Simulation summary

| Formula | Space group | Case | Method | Remark | Result | lab value |
|---|---|---|---|---|---|---|
| Al2MnCu | P4/mmm | - | GGA-PBEsol | - | electronic DOS in a window of about ±0.2 eV centered on the Fermi energy 0.404 states/eV per atom; average band velocity magnitude at EF 4.460 10⁵ m/s; spin polarization near EF -1.91 %; largest on-site spin moment 2.228 μ_B | - |
| NbS2 (niobium sulfide) | P6_3/mmc | - | LDA | doubtful: it includes the strain energy of another functional's geometry | E_form -1.25 eV per atom | NbS2 (phase not stated): formation enthalpy -1.23 eV/atom (298.15 K) |
| Ag3PdZn4 | R-3m | - | SevenNet-0 (machine-learned potential) | - | E_form -0.18 eV per atom | - |
| Sc4AlInN6 (scandium aluminum indium nitride) | Cm | - | GGA-PBEsol | - | hole eff. mass (directional harmonic avg.) 0.466 m₀; mixing energy relative to Sc2AlN3 and Sc2InN3 in the C2/m structure 4.391 meV/atom | - |
| Sc2InN3 | P-3m1 | (10-10) surface, 5.6 Å film | GGA-PBEsol | - | E_surf 2.82 J/m^2 | - |
| MgCd2Zn3O6 (magnesium cadmium zinc oxide) | P31m | (10-10) surface, t_film = 15.3 Å | r²SCAN | - | mean nearest-neighbour (NN) spacing 1.973 Å; distance between the top and bottom atomic planes of the slab 13.47 Å; shortest interatomic distance 1.865 Å | - |
| WRuO4 (tungsten ruthenium oxide) | - | film, in (010) orientation,, film thickness ca. 14 Å, Miller indices {110} in the underlying tetragonal lattice, Se substitution at the outermost O positions | r2SCAN+SOC | - | work function φ 4.78 eV | - |
| ScTaB2 (scandium tantalum boride) | Pmn2_1 | - | revPBE | - | calculated VBM–CBM gap 0.00 eV | - |
| CuGaAsBr | R3m | (11-20) surface, t_film = 6.1 Å | GGA-PBE | - | ionisation energy 5.29 eV | - |
| MgPb3O4 (magnesium lead oxide) | I4mm | - | rev-vdW-DF2 | - | calculated VBM–CBM gap 2.14 eV | - |
| ordered Hf0.25Zr0.5Ti0.25O2 | P-1 | - | SevenNet-l3i5+D3(BJ) (machine-learned potential) | - | volume per atom 12.3 Å3/atom | - |
| MoO3-II | P2_1/m | free-standing 2D crystal, 2-layer slab | rev-vdW-DF2 | - | ionisation energy 8.68 eV | MoO3 (Pnma): ionisation energy 9.5 eV |
| TaWSi4 (tantalum tungsten silicide) | C2/m | neutral tantalum vacancy, 36-atom cell, chemical potentials of the pure elements | GGA-PBEsol | doubtful: it includes the strain energy of another functional's geometry | ΔEf 4.39 eV | - |
| ScVSiGe | Pmc2_1 | (010) surface, t_film = 5.1 Å | GGA-PBEsol | - | electronic DOS in a window of about ±0.2 eV centered on the Fermi energy 1.204 states/eV per atom | - |
| beta-Ga2O3 | C2/m | (100) surface, 6.0 Å film | optB88-vdW | - | ionisation energy 7.29 eV | - |
| ordered Ga0.25Al0.75As | P-3m1 | germanium incorporated on the aluminum sublattice (site 2 of 2), 1-in-12 replacement | LDA | - | electronic DOS in a window of about ±0.4 eV centered on the Fermi energy 0.323 states/eV per atom | - |